r2SCAN+rVV10 run on Dy-substituted AlN in the layered hexagonal phase, kept flat, with Dy at 25% cation-site occupancy, zero pressure, one Al36Dy12N48 SQS finished: mean Bader charge of Al = 2.50 e, mean Bader charge of Dy = 1.87 e, mean Bader charge of N = -2.34 e
rev-vdW-DF2 run on β-Si3N4(0001) with 6.0 NH2 and 6.0 NH per nm², band of the bend of NH bonded to two Si (mixed with the antisymmetric Si-N stretch of NH bonded to two Si; the 2nd highest in wavenumber of 3 such; one mode per cell) at the reacting site after the step N-H* + HfI4 → N-HfI3* + HI, 1.5 nm² cell (remark: not checked against measurements; the product may have lower forms) finished: infrared intensity (per cell, field normal to the surface) = 19 km/mol
RPBE on rescaled r2SCAN geometries run on tetragonal molybdenum silicide (MoSi2) (I4/mmm), freestanding 1.19-nm-thick (101)-oriented thin film, atomic layers: 12, termination: Si on Mo (both surfaces), as-cut outer layer spacing: 0.99 Å, adsorbate: H (ordered, top surface), coverage: 7.4 atoms/nm², temperature: 300 K, current direction: [1-1-1] (remark: not checked against measurements) finished: ballistic conductance per width = 4.44 G₀/nm, ballistic conductance per cross-sectional area = 0.288 ×10¹⁵ S/m², ratio to the bulk's ballistic conductance per area = 1.98, ratio to the bulk's conductivity (at the same constant relaxation time) = 1.07, ratio to the clean film's ballistic conductance (along the same crystal direction) = 0.705
HSE06 run on bixbyite In2O3, point defect Ga(In), Wyckoff 8a site, 6-fold coordinated by O, mean neighbour distance 2.18 Å finished: distance from the Ga atom to its nearest neighbour, O (charge 0) = 2.05 Å, displacement of the Ga atom from the lattice site (charge 0) = 0.00 Å
r2SCAN+rVV10 run on a single Na adatom on Au(100) finished: distance to the nearest Au atom (at the easiest hop's saddle) = 2.83 Å, height above the clean surface's outermost atom (at the easiest hop's saddle) = 2.39 Å, Bader charge (at the easiest hop's saddle) = 0.87 e, magnitude of its Hirshfeld spin moment (at the easiest hop's saddle) = 0.00 μB
r2SCAN+rVV10 run on vitreous Nb2O5, reaction Nb-O + CH3OH → Nb-OCH3 + H-O of one molecule with one Nb-O bond, activated complex at one 3.39 Å bond selected for a low-lying TS, attacked Nb centre with 5 O ligands, departing O linked to 2 Nb at 113° and 134° to that bond (remark: a learned potential made the glass; other bonds change too; the attacked bond doesn't fully break) finished: distance from the attacked Nb to the leaving O = 3.37 Å, distance from the attacked Nb to the molecule's O = 2.06 Å, distance from the molecule's O to the transferred H = 1.30 Å, distance from the leaving O to the transferred H = 1.12 Å
HSE06 on r2SCAN geometries run on amorphous InGaO_x (In/Ga = 1/5), Ga atom (bonded to 4 O; 3.99 Å from the defect) at an O vacancy holding one H (charge +1; as H on metal; the missing O was bonded to 1 In and 2 Ga; nearest metals Ga at 2.0 Å, In at 2.1 Å, Ga at 3.0 Å, Ga at 3.1 Å and Ga at 3.6 Å) (remark: such values missed their lab check; a learned potential made the glass) finished: quadrupole coupling C_Q of ⁷¹Ga = 22.8 MHz
B3LYP-D4/C-PCM run on second intermediate in the aqueous cleavage of the Ge-Ge bond of Ge(GeH3)(OH)2-GeH3 (a cluster model of germanium) by HF2⁻, 4 further explicit waters, etchant at 1 mol/L, associative path; at this point: with the bond broken and a new group on the center finished: Ge-Ge distance (bond to the leaving group) = 4.108 Å, Ge-F distance (new bond) = 1.793 Å, angle between the new bond and the bond to the leaving group = 148 degrees
LAK on r2SCAN geometries run on amorphous Ga-Zn oxide (Ga:Zn = 2:1), O atom (neighbours Ga at 1.80 Å (which has 4 O), Ga at 1.85 Å (3 O), Zn at 1.92 Å (4 O); 2.8 Å from the defect) at an O vacancy holding one H (charge -1; as H on metal; the missing O was bonded to 3 Ga; nearest metals Ga at 1.6 Å, Ga at 1.7 Å, Ga at 2.2 Å, Zn at 3.3 Å and Ga at 3.5 Å) (remark: such values missed their lab check; a learned potential made the glass; metals trap two of the electrons) finished: quadrupole coupling C_Q of ¹⁷O = 3.70 MHz, field-gradient asymmetry η = 0.40
transition-state theory with Eckart tunneling on PW6B95-D3(BJ)//ωB97X-D3(BJ) run on Rh(hfac)(CO)2(g) + HCl(g) → RhCl(CO)2(g) + Hhfac(g), Hhfac: hexafluoroacetylacetone (enol), hfac: hexafluoroacetylacetonate (remark: the same calculation in ωB97M-V missed its lab check on rates) finished: log10 of the rate constant in cm³ molecule⁻¹ s⁻¹ (100 °C, high-pressure limit) = -21.1, log10 of the rate constant in cm³ molecule⁻¹ s⁻¹ (200 °C, high-pressure limit) = -19.3, log10 of the rate constant in cm³ molecule⁻¹ s⁻¹ (300 °C, high-pressure limit) = -18.1, log10 of the rate constant in cm³ molecule⁻¹ s⁻¹ (400 °C, high-pressure limit) = -17.3
rev-vdW-DF2 run on elementary step CF2O* + * → CFO* + F* on Rh(100) finished: C-F distance in the transition state (breaking bond) = 1.79 Å, magnitude of the transition state's imaginary frequency (rigid slab) = 263 cm-1, net Bader charge on the adsorbate in the transition state = -0.86 e, zero-point correction to the forward barrier = -0.03 eV
r2SCAN+rVV10 run on initially clean Ru(10-10) after adsorption of 4.4 N atoms per nm², periodic surface cell, 0.92 nm² in area (remark: from a provisional projection; r2SCAN+rVV10's magnetism here may be an artefact) finished: mean N-Ru ICOHP (added N bonded to 3 Ru) = -4.94 eV, mean N-Ru bond order ICOBI (added N bonded to 3 Ru) = 0.75
DD-PBE0 on HSE06 geometries run on monoclinic HfO2 (P2_1/c), H(i)–Sr(Hf) pair, charge 0, spin 1/2, about C1 symmetry, nucleus: Hf with 7 O at 2.04 to 2.23 Å, 3.06 Å from the atom with the most spin (remark: this charge is never the stable one) finished: net spin on the atom (in its Voronoi cell) = -0.004 electrons
PBE0-D3(BJ)//ωB97X-D3(BJ) (ωB97X-V for some structures) run on gas-phase conversion of WOF4 to WO(SiHCl2)F3 via silylation by SiH2Cl2 with release of HF (remark: not checked against measurements) finished: activation enthalpy at 298 K (from separated reactants, singlet path) = 186.5 kJ/mol
HSE06 run on stibnite (S3Sb2), point defect Ge(Sb), Wyckoff position 4c, coordinated by 5 S at an average distance of 2.70 Å (remark: not checked against measurements) finished: transition level above valence band (+1/-1) = 0.72 eV, transition level below conduction band (+1/-1) = 1.11 eV
LAK on r2SCAN geometries run on amorphous In-Ga-Zn oxide (In:Ga:Zn = 1:4:1), In atom (bonded to 5 O at 2.05 to 2.19 Å), defect-free, quenched sample 7 (remark: such values missed their lab check, which had only other elements; a learned potential made the glass) finished: quadrupole coupling C_Q of ¹¹⁵In = -137 MHz
rev-vdW-DF2 run on α-cristobalite SiO2(101) with 4.9 single silanols per nm², band of the O-H stretch of hydrogen-bonded OH bonded to Si (the higher in wavenumber of 2 such; one mode per cell) at the reacting site after the step O-H* + RuCpEt(CO)2 → O-Ru(C5H5)(CO)2* + C2H6, 1.6 nm² cell (remark: the product may have lower forms) finished: mean length of the stretching bonds = 0.985 Å
LAK on r2SCAN geometries run on amorphous GaZnO_x (Ga/Zn = 1/5), O atom (bonded to 4 Zn at 1.98 to 2.01 Å), defect-free, melt-quenched sample 6 (remark: such values missed their lab check; a learned potential made the glass) finished: quadrupole coupling C_Q of ¹⁷O = -1.61 MHz
TASK on r2SCAN geometries run on ZnO (hexagonal, P63mc) with 2.78% Ge occupancy on the Zn site (1.2×10²¹ cm⁻³), neutral impurities periodically arranged on sites of 3m symmetry, undoped crystal's r2SCAN cell dimensions, no spin-orbit interaction (remark: not checked against measurements; another form is close in energy, and other methods may prefer it) finished: number of free electrons per dopant = 2
PBEsol on rescaled r2SCAN geometries run on tetragonal titanium nitride (Ti2N) (P4_2/mnm), point defect Ar(i), alternative low-energy configuration, Ar coordinated to 8 Ti and 4 N, 1.93 Å from the closest Ti site of the defect-free lattice (remark: not checked against measurements) finished: relative energy (above r2SCAN's most stable site, which has Ar next to 6 Ti and 6 N; without zero-point energy) = -0.01 eV
HSE06 run on zinc-blende GaP (F-43m), Pt on Ga's site, in its lowest form at each charge (remark: the spin is unsure; not checked against measurements) finished: transition level above the valence band top at a hydrostatic volume change of -1.5% (+1/0) = 0.296 eV, transition level above the valence band top at a hydrostatic volume change of +1.5% (+1/0) = 0.289 eV, transition level above the valence band top at -2% biaxial strain in the (001) plane in the most favourable orientation (+1/0) = 0.500 eV, transition level above the valence band top at +2% biaxial strain in the (001) plane in the most favourable orientation (+1/0) = 0.279 eV, transition level above the valence band top at -1% strain under uniaxial stress along [110] in the most favourable orientation (+1/0) = 0.300 eV
r2SCAN run on amorphous InZnO_x (In/Zn = 1/1), Zn atom (neighbours O at 1.91, 1.94, 2.16 and 2.26 Å; nearest metal Zn at 2.87 Å; 1.75 Å from the defect) at an O vacancy (charge +2; the missing O was bonded to 3 In and 1 Zn; nearest metals Zn at 1.8 Å, In at 2.5 Å, In at 2.7 Å, In at 2.7 Å and Zn at 3.0 Å) (remark: not checked against measurements; a learned potential made the glass; includes a lasting rearrangement of the glass; without the cell's charged background, about 0.2 eV higher per unit of positive charge; with the core hole its sign may differ) finished: initial-state Zn 1s binding-energy shift (relative to its element's mean in the defect-free film) = 1.22 eV, initial-state Zn 1s binding-energy shift (relative to the same atom without the defect) = 1.02 eV
r2SCAN run on amorphous InGaO_x (In/Ga = 2/1), O atom (bonded to 1 In and 2 Ga; to 2 In and 2 Ga without the defect; 3.93 Å from the defect) at interstitial H (charge -1; as a hydroxyl; nearest metals Ga at 2.5 Å, In at 2.6 Å, In at 2.7 Å, Ga at 2.8 Å and In at 3.5 Å) (remark: such values missed their lab check; a learned potential made the glass; it may ionize in a larger cell; metals trap two of the electrons, and in HSE06 such forms are almost never as stable as charge +1) finished: quadrupole coupling C_Q of ¹⁷O = 4.02 MHz, field-gradient asymmetry η = 0.57
PBEsol on r2SCAN geometries run on cubic nickel silicide (Ni3Si) (Pm-3m), Fe(i) migration (remark: not checked against measurements) finished: migration barrier (within the (001) plane) = 0.31 eV, migration barrier (in all three dimensions) = 1.32 eV, solution energy at the highest saddle (against bulk Fe) = 4.54 eV, energy of the true interstitial above the lowest form, where it takes a host atom's site = 0.13 eV, migration barrier as a true interstitial, never resting on a host atom's site = 1.09 eV
r2SCAN with semicore states run on amorphous indium gallium zinc oxide with an atomic ratio of In:Ga:Zn = 2:3:1, O atom (bonded to 1 In and 2 Ga at 1.84 to 2.11 Å) (the lower in coupling of 2 such), defect-free, melt-quenched sample 6 (remark: such values missed their lab check; a learned potential made the glass) finished: quadrupole coupling C_Q of ¹⁷O = 4.22 MHz
ωB97X-V run on the transition state of the gas-phase insertion WF6 + GeH2 → W(GeH2F)F5, singlet path, step 2 of 2 finished: W-F distance (bond that the reaction breaks) = 2.60 Å, W-F Mayer bond order (bond that the reaction breaks) = 0.14, W-Ge distance (bond that the reaction forms) = 2.58 Å, W-Ge Mayer bond order (bond that the reaction forms) = 0.89, Ge-F distance (bond that the reaction forms) = 1.79 Å, Ge-F Mayer bond order (bond that the reaction forms) = 0.76
r2SCAN run on ScAl7N8 (Cm), Ir on Sc's site, an ordered alloy finished: Bader charge of the Ir atom (defect charge -3) = -0.65 e, Bader charge of the Ir atom (defect charge -4) = -1.21 e
HSE06 ΔSCF on r2SCAN geometries run on Ge, Li(i)–Sn(Ge) pair, at the measured lattice, charge +1, atom: Li with 9 Ge at 2.53 to 2.88 Å and 1 Sn at 2.89 Å, part of the defect (remark: such values missed their lab check, which had only other elements; one k-point can split like atoms by about 0.3 eV) finished: core-level Li 1s binding-energy shift (relative to interstitial Li at charge +1) = -0.01 eV
r2SCAN+rVV10//rev-vdW-DF2 run on step Ir(cyclo-CCH2CH2CHCHCH2CH2CH)* → Ir* + cyclo-CCH2CH2CHCHCH2CH2CH* on Ir(211) + 3.7 O/nm², slab area 1.09 × 10⁻¹⁴ cm² per cell (remark: this method puts whole depositions too far uphill) finished: reaction energy (each species adsorbed separately) = 0.91 eV
r2SCAN run on wurtzite AlN with 16.7% Ga and 16.7% La on the cation sublattice, unstressed, one Al32Ga8La8N48 SQS, uniform polarity inversion across the flat-layer hexagonal state (remark: not checked against measurements) finished: switching barrier = 348.7 meV per formula unit, energy of the reversed state relative to the start, with the dopants left in place = 6.1 meV per formula unit, spontaneous polarization (half the charge switched along c) = 121.2 μC/cm²
DD-PBE0 on HSE06 geometries run on β-Ga2O3, Sn(Ga)–C(O) pair, charge state 0, S = 1/2, at the Ga site coordinated by 6 O (average distance 2.00 Å) and the O site coordinated by 3 Ga (average distance 1.87 Å), approximately Cs symmetry (remark: this charge is never the stable one) finished: net spin on all the C atoms = 0.82 electrons, net spin on all the Ga atoms = 0.02 electrons, net spin on all the O atoms = 0.15 electrons, net spin on all the Sn atoms = 0.01 electrons
r2SCAN run on amorphous InZnO_x (In/Zn = 2/1), O atom (bonded to 3 In; 2.75 Å from the defect) at interstitial H (charge -1; as H on metal; nearest metals Zn at 1.7 Å, In at 2.1 Å, In at 3.0 Å, Zn at 3.3 Å and In at 3.9 Å) (remark: such values missed their lab check; a learned potential made the glass; usually not the lowest form at this charge) finished: quadrupole coupling C_Q of ¹⁷O = 4.68 MHz, field-gradient asymmetry η = 0.39